DFT results

crystal; symmetry; system; theory; remark; result
ScAl3N4; Cm; Zr on Sc's site; HSE06; further charges may be stable; "trap level E_t − E_v (+/0) 4.35 eV; donor ionization energy (+/0) 0.68 eV"
C15 Laves phase TaV2; -; Ta–V exchange defect, charge: 0; r2SCAN; -; defect formation energy E_form of a closely spaced antisite pair 1.18 eV
LaPt2B; P6222; Pt migration by the vacancy mechanism, path: the easiest that leads in all three directions; r2SCAN on a learned potential's paths; -; E_m (3D) 2.25 eV
Ba2Cu2HfSe5; C2/m; (10-1) surface, ending in Cu over Se; r2SCAN+rVV10; -; surface energy 0.43 J m⁻²